Calculated properties

Crystal & Space group & Case & Method & Remark & Result \\
\hline
iron aluminum germanide (FeAlGe) & I4mm, No. 107 & arsenic substituting for germanium (AsGe), 1-in-9 replacement & DFT-LDA & - & D(E) averaged from about 0.4 eV below to about 0.4 eV above EF 0.426 states/eV per atom; spin polarization around the Fermi energy -0.83 %; cell spin magnetic moment 9.596 μ_B; maximum local spin moment 1.194 μ_B \\
intermetallic Ti₂CoCu & P4mm, No. 99 & neutral titanium vacancy (VTi) (site 3 of 6), 48-site supercell & r2SCAN meta-GGA & - & D(E) averaged from about 0.4 eV below to about 0.4 eV above EF 0.718 states/eV per atom; spin polarization around the Fermi energy -18.42 %; cell spin magnetic moment 18.73 μ_B; maximum local spin moment 1.831 μ_B \\
intermetallic Mn₃Fe₂Co₃ & Pmm2, No. 25 & - & DFT (PBEsol) & doubtful & D(E) averaged from about 0.4 eV below to about 0.4 eV above EF 1.273 states/eV per atom; spin polarization around the Fermi energy 6.60 %; Hill-averaged shear modulus GH 167.5 GPa; Hill-averaged Young's modulus 417.3 GPa; highest zone-center phonon frequency of the computed cell 324.0 cm-1; maximum local spin moment 1.277 μ_B \\
hP12-tungsten diboride & - & - & DFT-LDA & - & D(E) averaged from about 0.4 eV below to about 0.4 eV above EF 0.263 states/eV per atom \\
titanium cobalt nickel silicide (TiCo₂NiSi₅) & P3m1, No. 156 & - & HSE12s & - & D(E) averaged from about 0.4 eV below to about 0.4 eV above EF 0.287 states/eV per atom \\
kusachiite (bismuth cuprate) & - & molybdenum substituting for bismuth (MoBi), 1-in-8 replacement & DFT (PBEsol) & not the ground state & D(E) averaged from about 0.4 eV below to about 0.4 eV above EF 0.199 states/eV per atom; spin polarization around the Fermi energy -28.79 %; cell spin magnetic moment 1 μ_B; maximum local spin moment 0.329 μ_B \\
Ti3C2O & C2/m & neutral C vacancy (site 3 of 3), 36-atom cell & BEEF-vdW & - & D(E) averaged from about 0.4 eV below to about 0.4 eV above EF 0.402 states/eV per atom \\
intermetallic Sr₂Cu₄GaSn₃ & P4̄m2, No. 115 & neutral copper vacancy (VCu) (site 1 of 3), 30-site supercell & optB88-vdW & - & D(E) averaged from about 0.4 eV below to about 0.4 eV above EF 0.459 states/eV per atom \\
intermetallic Sc₂Co₃Pt & R3̄m, No. 166 & zinc substituting for cobalt (ZnCo), 16.7% Zn-doped & DFT (PBEsol) & - & D(E) averaged from about 0.4 eV below to about 0.4 eV above EF 0.973 states/eV per atom; spin polarization around the Fermi energy -33.04 %; cell spin magnetic moment 3.861 μ_B; maximum local spin moment 1.058 μ_B \\
barium silicide (BaSi₂) & P6/mmm, No. 191 & cesium substituting for barium (CsBa), 12.5% Cs-doped & DFT (PBEsol) & - & D(E) averaged from about 0.4 eV below to about 0.4 eV above EF 0.519 states/eV per atom \\
intermetallic BaAu₄In₆ & P6̄m2, No. 187 & neutral gold antisite on the indium site (AuIn) (11-fold site), 33-site supercell & optB88-vdW & - & D(E) averaged from about 0.4 eV below to about 0.4 eV above EF 0.360 states/eV per atom \\
scandium nickel carbide (Sc₃NiC₄) & Immm, No. 71 & zirconium substituting for scandium (ZrSc) (8-fold site), 1-in-12 replacement & DFT (PBEsol) & - & D(E) averaged from about 0.4 eV below to about 0.4 eV above EF 0.308 states/eV per atom \\
intermetallic Y₃RhPd₂Ga₃ & P6̄2m, No. 189 & - & LAK & - & D(E) averaged from about 0.4 eV below to about 0.4 eV above EF 0.636 states/eV per atom \\
intermetallic Mg₅LaAg₄ & P4/mmm, No. 123 & neutral silver vacancy (VAg) (site 1 of 2), 40-site supercell & DFT (PBEsol) & - & D(E) averaged from about 0.4 eV below to about 0.4 eV above EF 0.463 states/eV per atom \\
intermetallic ZrPdNiSn & F4̄3m, No. 216 & tantalum substituting for zirconium (TaZr), 1-in-8 replacement & BLYP & - & D(E) averaged from about 0.4 eV below to about 0.4 eV above EF 0.491 states/eV per atom \\
intermetallic Ta₂W₄Mo & R3̄m, No. 166 & rhenium substituting for tungsten (ReW) (next to 3 Mo, 4 Ta and 7 W), 1-in-16 replacement & HSE06 hybrid DFT & - & D(E) averaged from about 0.4 eV below to about 0.4 eV above EF 0.300 states/eV per atom \\
intermetallic ScZrNi₄Al₂ & P6̄m2, No. 187 & gallium substituting for aluminum (GaAl), 12.5% Ga-doped & mBEEF & - & D(E) averaged from about 0.4 eV below to about 0.4 eV above EF 0.612 states/eV per atom \\
intermetallic SrLa₃Rh₈ & R3m, No. 160 & neutral strontium antisite on the lanthanum site (SrLa) (next to 1 La, 12 Rh and 3 Sr), 36-site supercell & GAM & - & D(E) averaged from about 0.4 eV below to about 0.4 eV above EF 0.869 states/eV per atom \\
Fe4Co3PtNi2 & Amm2 & - & N12 & - & D(E) averaged from about 0.4 eV below to about 0.4 eV above EF 1.161 states/eV per atom; spin polarization around the Fermi energy -28.37 %; maximum local spin moment 2.603 μ_B \\
intermetallic MnAl₅ & P2₁/m, No. 11 & neutral aluminum interstitial (Alᵢ), 36-site supercell & MS-PBEl & - & D(E) averaged from about 0.4 eV below to about 0.4 eV above EF 0.412 states/eV per atom \\
ZrWO4 & I41/amd & neutral Ne interstitial, 24-atom cell & HSE12 & - & D(E) averaged from about 0.4 eV below to about 0.4 eV above EF 0.117 states/eV per atom \\
intermetallic Ni₂AuZn & P4/mmm, No. 123 & - & DFT (PBEsol) & - & D(E) averaged from about 0.4 eV below to about 0.4 eV above EF 1.012 states/eV per atom; spin polarization around the Fermi energy -27.20 %; maximum local spin moment 0.262 μ_B \\
platinum telluride (PtTe) & R3̄m, No. 166 & - & HSE06+D3(BJ) & - & D(E) averaged from about 0.4 eV below to about 0.4 eV above EF 0.359 states/eV per atom \\
In6GaTe4Se3 & Cm & - & r2SCAN meta-GGA & - & D(E) averaged from about 0.4 eV below to about 0.4 eV above EF 0.387 states/eV per atom \\